Computed values

NbSi2 (space group P6222), Fe migration by the vacancy mechanism, on Nb's site, paired with a vacancy of Nb by r²SCAN -> Bader charge of Fe (at the transition state) 0.18 e, magnetic moment of Fe (at the transition state) 2.07 μB, relaxation volume (at the transition state) -3.4 Å³, shortest Fe-Si distance (at the transition state) 2.42 Å, shortest Fe-Nb distance (at the transition state) 3.12 Å